Computed values

With HSE06 ΔSCF on r²SCAN+rVV10 geometries, we obtain for a surface Ti atom (bonded to 5 O and H; 0.9 Å below the adsorbate-free surface's top heavy atom) beside intact adsorbed trisilylamine on bare anatase TiO2(101) (coverage 0.86 per nm²) (remark: its lab check passed, but had no case like this; its calibration, in a metal, may not carry over; at best metastable, as a reacted form is lower; less sure, as electrons probably drifted into a level that the hole pulls down; less sure for a transition metal in a compound) an E_B(Ti 2p3/2) (adsorbate-free surface E_vac = 0, calibrated to one experimental line) of 463.49 eV.

Calculations on a surface Ti atom (bonded to 5 N, and to Cl of the adsorbate; 0.1 Å below the adsorbate-free surface's top heavy atom; one of 2 alike) beside reacted SiMe2Cl2 (split into C2H6ClSi (on Ti) and Cl (on Ti)) on pristine TiN (100) facet (surface concentration Γ = 0.86 nm⁻²) with r²SCAN ΔSCF on r²SCAN+rVV10 geometries (remark: its lab check passed, but had no case like this; its calibration, in a metal, may not carry over; other products may be lower) yield a Ti 2p3/2 binding energy (referenced to the Fermi level, calibrated to one measured line) of 454.96 eV.